Crystal  System  Functional  Remark  Result
zero-bias junction of FE Hf0.5Zr0.5O2(001) (Pca2_1) with Ti-terminated TiN(111) on both sides  8 cation planes thick, ordered alloy, at -2% biaxial strain, rock-salt TiN strained to fit the film, abrupt single-domain model, polarization counted from cubic fluorite, at the interface that the polarization points away from  r2SCAN+rVV10  not checked against measurements  areal number density of film O to electrode Ti contacts 23.7 per nm²; shortest O(film)–Ti(electrode) distance 2.07 Å; mean contact distance between the film's oxygen and the electrode's titanium atoms 2.15 Å; areal number density of film Hf to electrode Ti contacts 11.8 per nm²; shortest Hf(film)–Ti(electrode) distance 2.92 Å; mean contact distance between the film's hafnium and the electrode's titanium atoms 3.32 Å
zero-bias junction of FE ZrO2(001) (Pca2_1) with Ti-terminated TiN(111) on both sides  8 cation planes thick, rock-salt TiN strained to fit the film, abrupt single-domain model, polarization counted from cubic fluorite, at the interface that the polarization points away from  r2SCAN+rVV10  not checked against measurements  areal number density of film O to electrode Ti contacts 22.5 per nm²; shortest O(film)–Ti(electrode) distance 2.07 Å; mean contact distance between the film's oxygen and the electrode's titanium atoms 2.15 Å; areal number density of film Zr to electrode Ti contacts 26.3 per nm²; shortest Zr(film)–Ti(electrode) distance 2.91 Å; mean contact distance between the film's zirconium and the electrode's titanium atoms 3.45 Å